Computed values

[r²SCAN] hexagonal B3Ru2 in P6_3/mmc, #194, substitutional carbon impurity at the boron site (3-fold site), 16.7% C doping: electronic DOS in a window of about ±0.4 eV centered on the Fermi energy = 0.449 states/eV per atom